Simulation summary

According to r2SCAN on HSE06 geometries, the H-In pair (H_i–In_Hf) in monoclinic HfO2 (charge -1, spin 1/2, about C1 symmetry, nucleus: Hf with 7 O at 2.07 to 2.25 Å, 3.2 Å from the atom with the most spin) (remark: hardly checked against measurements for such a metal; this charge is never the stable one; the orbital term is left out, and may be large; the isotropic part lacks core polarization) has an isotropic hyperfine coupling constant of ¹⁷⁷Hf of -24.8 MHz and a dipolar ¹⁷⁷Hf hyperfine coupling constant T (A∥ = a_iso + 2T) of 4.99 MHz.